- TaW2 [I4/mmm]: DFT (PBEsol) density of states within about 0.2 eV of the Fermi level 0.376 states/eV per atom, mean Fermi velocity 8.327 10⁵ m/s, shear modulus (Hill average) 128.8 GPa, Young's modulus (Hill average) 335.5 GPa, elastic constant C11 479.6 GPa, elastic constant C12 186.8 GPa